Simulation summary

Q: What does MS-PBEl give for ordered PdAl0.25Ga0.75 in Im-3m?
A: The formation energy from the elements is -0.7 eV/atom.